## CePdF6 in P-31c
r2SCAN meta-GGA results
electrons per atom (filled shells, F 2p): 5.5
band centre from the valence band top (filled shells, F 2p): -3.46 eV

## Ag3GeF9 in C2/c
r2SCAN meta-GGA results
electrons per atom (filled shells, Ag 4d): 9.5
band centre from the valence band top (filled shells, Ag 4d): -2.05 eV
electrons per atom (filled shells, Ge 4s): 0.5
band centre from the valence band top (filled shells, Ge 4s): -9.15 eV
electrons per atom (filled shells, Ge 4p): 0.7
band centre from the valence band top (filled shells, Ge 4p): -6.35 eV

## Zr2HfY3N6 in C2/m
r2SCAN meta-GGA results
electrons per atom (filled shells, Y 4d): 1.6
band centre from the Fermi level (filled shells, Y 4d): -3.93 eV
electrons per atom (filled shells, Hf 5d): 2.1
band centre from the Fermi level (filled shells, Hf 5d): -4.54 eV
electrons per atom (filled shells, Zr 4d): 2.3
band centre from the Fermi level (filled shells, Zr 4d): -4.20 eV

## AlAu2MgBa in I-4m2
r2SCAN meta-GGA results
electrons per atom (filled shells, Ba 5p): 6.0
band centre from the Fermi level (filled shells, Ba 5p): -13.74 eV
electrons per atom (filled shells, Au 5d): 9.7
band centre from the Fermi level (filled shells, Au 5d): -5.05 eV
electrons per atom (filled shells, Al 3p): 2.8
band centre from the Fermi level (filled shells, Al 3p): -2.88 eV

## C12H12Cl2CuN8O8 in C2/m
r2SCAN+rVV10 results
electrons per atom (filled shells, N 2p): 3.5
band centre from the valence band top (filled shells, N 2p): -5.85 eV
electrons per atom (filled shells, H 1s): 0.6
band centre from the valence band top (filled shells, H 1s): -7.80 eV
electrons per atom (filled shells, Cl 3p): 1.4
band centre from the valence band top (filled shells, Cl 3p): -8.95 eV

## GaYbCsS3 in Cmcm
r2SCAN+rVV10 results
electrons per atom (filled shells, Cs 5p): 6.0
band centre from the Fermi level (filled shells, Cs 5p): -10.07 eV
electrons per atom (filled shells, Yb 5d): 1.6
electrons per atom (filled shells, Yb 4f): 13.8
band centre from the Fermi level (filled shells, Yb 4f): -0.38 eV
electrons per atom (filled shells, Ga 4s): 0.9

## NH4NaMnP2O7·3H2O in Cc
r2SCAN+U results
electrons per atom (filled shells, N 2p): 4.2
band centre from the valence band top (filled shells, N 2p): -8.51 eV
electrons per atom (filled shells, H 1s): 0.4
band centre from the valence band top (filled shells, H 1s): -8.31 eV

## (NH4)2Cu2P6O18·8H2O in P-1
r2SCAN+U+rVV10 results
electrons per atom (filled shells, N 2p): 4.2
band centre from the valence band top (filled shells, N 2p): -6.78 eV
electrons per atom (filled shells, H 1s): 0.4
band centre from the valence band top (filled shells, H 1s): -7.13 eV
electrons per atom (filled shells, Cu 3d): 9.1
band centre from the valence band top (filled shells, Cu 3d): -2.91 eV